Within PBEsol (partly with r2SCAN force constants) + T-matrix and Boltzmann transport, O<sub>i</sub> in β-Si<sub>3</sub>N<sub>4</sub> (charge state -2, free-carrier scattering neglected, defect concentration 1 × 10²⁰ cm⁻³) (remark: the same calculation in r2SCAN missed its lab check on dopants that give free carriers; the defect's scattering is probably a little low; this method makes the pure crystal's conductivity far too high) is found to have an in-plane (⊥ c) lattice thermal conductivity at room temperature of 69.1 W m⁻¹ K⁻¹ and a lattice thermal conductivity along the c axis at room temperature of 135 W m⁻¹ K⁻¹.

O<sub>i</sub> in zinc-blende BAs (neutral point defects, number density 1·10²⁰ cm⁻³) was studied in r2SCAN + T-matrix and Boltzmann transport (remark: this method missed its lab check; rough, as an atom is too loosely held to be harmonic), where its k<sub>L</sub> (T = 300 K, boundary scattering length 20 nm) equals 20.0 W m⁻¹ K⁻¹, its k<sub>L</sub> (T = 300 K, boundary scattering length 100 nm) equals 58.7 W m⁻¹ K⁻¹ and its k<sub>L</sub> (T = 300 K, boundary scattering length 1000 nm) equals 131 W m⁻¹ K⁻¹.

Within r2SCAN + T-matrix and Boltzmann transport, Fe<sub>i</sub> in m-HfO<sub>2</sub> (charge +3, 3 unpaired electrons, no free-carrier scattering, 1e20 defects/cm³, axes a < b < c) (remark: this method missed its lab check on dopants that give free carriers; the defect's scattering is probably a little low; leaves out scattering by the defect's spin or reorientation; the host's anharmonic force constants fit less well than usual) is found to have a κ<sub>L</sub> along a at room temperature of 10.5 W m⁻¹ K⁻¹, a phonon thermal conductivity in the b direction at room temperature of 11.2 W m⁻¹ K⁻¹ and a phonon thermal conductivity normal to the (001) plane at room temperature of 8.97 W m⁻¹ K⁻¹.

B on Ga's site in ZnInGaO4 (space group R3m) (ordered model, charge +2, B relaxed off the site, no free-carrier scattering, 1e20 defects/cm³, averaged over directions) was studied in PBEsol (partly with r2SCAN force constants) + T-matrix and Boltzmann transport (remark: the same calculation in r2SCAN missed its lab check on dopants that give free carriers; the real, disordered material conducts heat much less well), where its LTC at room temperature with the defect modelled solely by its mass difference ΔM equals 22.5 W m⁻¹ K⁻¹.